Calculated properties

Co(0001) (clean surface), surface Co atom (bonded to 9 Co, and to 2 C of the adsorbate; 0.2 Å above the adsorbate-free surface's top heavy atom) beside intact adsorbed acetylacetone (enol), coverage 1.19 per nm² by RPBE ΔSCF on r2SCAN+rVV10 geometries (remark: its lab check passed, but had no case like this; about the mean of a spin-split line) → XPS chemical shift of Co 2p3/2 from the substrate component -0.06 eV